Relaxed structures from a DFT study of GaP (P63mc); wurtzite structure, in tension along [0001]

They can include metastable forms, forms that only their symmetry keeps from distorting, and reference structures, such as a clean host or a free molecule. Many lattices were held, and may come from another functional.

The crystal (GaP), relaxed in r2SCAN with its tensile strain held at 1% and its other strains free:
{"group": "P6_3mc", "cell": {"a": 3.837, "c": 6.4}, "sites": [["Ga", "2b", "1/3", "2/3", 0.0023], ["P", "2b", "1/3", "2/3", 0.3747]]}

The crystal (GaP), relaxed in r2SCAN with its tensile strain held at 2.5% and its other strains free:
{"group": "P6_3mc", "cell": {"a": 3.829, "c": 6.495}, "sites": [["Ga", "2b", "1/3", "2/3", 0.0031], ["P", "2b", "1/3", "2/3", 0.3739]]}

The crystal (GaP), relaxed in r2SCAN with its tensile strain held at 5% and its other strains free:
{"group": "P6_3mc", "cell": {"a": 3.818, "c": 6.654}, "sites": [["Ga", "2b", "1/3", "2/3", 0.004], ["P", "2b", "1/3", "2/3", 0.373]]}

The crystal (GaP), relaxed in r2SCAN with its tensile strain held at 7.5% and its other strains free:
{"group": "P6_3mc", "cell": {"a": 3.81, "c": 6.812}, "sites": [["Ga", "2b", "1/3", "2/3", 0.0044], ["P", "2b", "1/3", "2/3", 0.3726]]}

The crystal (GaP), relaxed in r2SCAN with its tensile strain held at 10% and its other strains free:
{"group": "P6_3mc", "cell": {"a": 3.803, "c": 6.971}, "sites": [["Ga", "2b", "1/3", "2/3", 0.0042], ["P", "2b", "1/3", "2/3", 0.3728]]}

The crystal (GaP), relaxed in r2SCAN with its tensile strain held at 12.5% and its other strains free:
{"group": "P6_3mc", "cell": {"a": 3.801, "c": 7.129}, "sites": [["Ga", "2b", "1/3", "2/3", 0.0029], ["P", "2b", "1/3", "2/3", 0.3741]]}

The crystal (GaP), relaxed in r2SCAN with its tensile strain held at 17.5% and its other strains free:
{"group": "P6_3mc", "cell": {"a": 3.802, "c": 7.446}, "sites": [["Ga", "2b", "1/3", "2/3", 0.9978], ["P", "2b", "1/3", "2/3", 0.3792]]}

The crystal (GaP), relaxed in r2SCAN with its tensile strain held at 16.25% and its other strains free:
{"group": "P6_3mc", "cell": {"a": 3.801, "c": 7.367}, "sites": [["Ga", "2b", "1/3", "2/3", 0.9994], ["P", "2b", "1/3", "2/3", 0.3776]]}

The crystal (GaP), relaxed in r2SCAN with its tensile strain held at 15% and its other strains free:
{"group": "P6_3mc", "cell": {"a": 3.8, "c": 7.288}, "sites": [["Ga", "2b", "1/3", "2/3", 0.0008], ["P", "2b", "1/3", "2/3", 0.3762]]}

The crystal (GaP), relaxed in PBEsol with its tensile strain held at 1% and its other strains free:
{"group": "P6_3mc", "cell": {"a": 3.828, "c": 6.385}, "sites": [["Ga", "2b", "1/3", "2/3", 0.0023], ["P", "2b", "1/3", "2/3", 0.3747]]}

The crystal (GaP), relaxed in PBEsol with its tensile strain held at 2.5% and its other strains free:
{"group": "P6_3mc", "cell": {"a": 3.82, "c": 6.48}, "sites": [["Ga", "2b", "1/3", "2/3", 0.0032], ["P", "2b", "1/3", "2/3", 0.3738]]}

The crystal (GaP), relaxed in PBEsol with its tensile strain held at 5% and its other strains free:
{"group": "P6_3mc", "cell": {"a": 3.808, "c": 6.638}, "sites": [["Ga", "2b", "1/3", "2/3", 0.0044], ["P", "2b", "1/3", "2/3", 0.3726]]}

The crystal (GaP), relaxed in PBEsol with its tensile strain held at 7.5% and its other strains free:
{"group": "P6_3mc", "cell": {"a": 3.798, "c": 6.796}, "sites": [["Ga", "2b", "1/3", "2/3", 0.0051], ["P", "2b", "1/3", "2/3", 0.3719]]}

The crystal (GaP), relaxed in PBEsol with its tensile strain held at 10% and its other strains free:
{"group": "P6_3mc", "cell": {"a": 3.791, "c": 6.955}, "sites": [["Ga", "2b", "1/3", "2/3", 0.005], ["P", "2b", "1/3", "2/3", 0.372]]}

The crystal (GaP), relaxed in PBEsol with its tensile strain held at 12.5% and its other strains free:
{"group": "P6_3mc", "cell": {"a": 3.788, "c": 7.113}, "sites": [["Ga", "2b", "1/3", "2/3", 0.0041], ["P", "2b", "1/3", "2/3", 0.3729]]}

The crystal (GaP), relaxed in PBEsol with its tensile strain held at 17.5% and its other strains free:
{"group": "P6_3mc", "cell": {"a": 3.789, "c": 7.429}, "sites": [["Ga", "2b", "1/3", "2/3", 0.9996], ["P", "2b", "1/3", "2/3", 0.3774]]}

The crystal (GaP), relaxed in PBEsol with its tensile strain held at 15% and its other strains free:
{"group": "P6_3mc", "cell": {"a": 3.787, "c": 7.271}, "sites": [["Ga", "2b", "1/3", "2/3", 0.0023], ["P", "2b", "1/3", "2/3", 0.3747]]}

The crystal (GaP), relaxed in PBEsol with its tensile strain held at 20% and its other strains free:
{"group": "P6_3mc", "cell": {"a": 3.794, "c": 7.587}, "sites": [["Ga", "2b", "1/3", "2/3", 0.9957], ["P", "2b", "1/3", "2/3", 0.3813]]}

The crystal (GaP), relaxed in RPBE with the lattice free:
{"group": "P6_3mc", "cell": {"a": 3.917, "c": 6.45}, "sites": [["Ga", "2b", "1/3", "2/3", 0.0013], ["P", "2b", "1/3", "2/3", 0.3757]]}

The crystal (GaP), relaxed in RPBE with its tensile strain held at 1% and its other strains free:
{"group": "P6_3mc", "cell": {"a": 3.912, "c": 6.514}, "sites": [["Ga", "2b", "1/3", "2/3", 0.0019], ["P", "2b", "1/3", "2/3", 0.3751]]}

The crystal (GaP), relaxed in RPBE with its tensile strain held at 2.5% and its other strains free:
{"group": "P6_3mc", "cell": {"a": 3.905, "c": 6.611}, "sites": [["Ga", "2b", "1/3", "2/3", 0.0027], ["P", "2b", "1/3", "2/3", 0.3743]]}

The crystal (GaP), relaxed in RPBE with its tensile strain held at 5% and its other strains free:
{"group": "P6_3mc", "cell": {"a": 3.893, "c": 6.772}, "sites": [["Ga", "2b", "1/3", "2/3", 0.0037], ["P", "2b", "1/3", "2/3", 0.3733]]}

The crystal (GaP), relaxed in RPBE with its tensile strain held at 7.5% and its other strains free:
{"group": "P6_3mc", "cell": {"a": 3.887, "c": 6.933}, "sites": [["Ga", "2b", "1/3", "2/3", 0.0037], ["P", "2b", "1/3", "2/3", 0.3733]]}

The crystal (GaP), relaxed in RPBE with its tensile strain held at 10% and its other strains free:
{"group": "P6_3mc", "cell": {"a": 3.882, "c": 7.095}, "sites": [["Ga", "2b", "1/3", "2/3", 0.0032], ["P", "2b", "1/3", "2/3", 0.3738]]}

The crystal (GaP), relaxed in RPBE with its tensile strain held at 12.5% and its other strains free:
{"group": "P6_3mc", "cell": {"a": 3.88, "c": 7.256}, "sites": [["Ga", "2b", "1/3", "2/3", 0.0017], ["P", "2b", "1/3", "2/3", 0.3753]]}

The crystal (GaP), relaxed in RPBE with its tensile strain held at 15% and its other strains free:
{"group": "P6_3mc", "cell": {"a": 3.88, "c": 7.417}, "sites": [["Ga", "2b", "1/3", "2/3", 0.9992], ["P", "2b", "1/3", "2/3", 0.3778]]}

The crystal (GaP), relaxed in RPBE with its tensile strain held at 17.5% and its other strains free:
{"group": "P6_3mc", "cell": {"a": 3.882, "c": 7.578}, "sites": [["Ga", "2b", "1/3", "2/3", 0.9957], ["P", "2b", "1/3", "2/3", 0.3813]]}

The crystal (GaP), relaxed in RPBE with its tensile strain held at 16.25% and its other strains free:
{"group": "P6_3mc", "cell": {"a": 3.881, "c": 7.498}, "sites": [["Ga", "2b", "1/3", "2/3", 0.9975], ["P", "2b", "1/3", "2/3", 0.3795]]}

The crystal (GaP), relaxed in RPBE with its tensile strain held at 13.85% and its other strains free:
{"group": "P6_3mc", "cell": {"a": 3.88, "c": 7.343}, "sites": [["Ga", "2b", "1/3", "2/3", 0.0004], ["P", "2b", "1/3", "2/3", 0.3766]]}
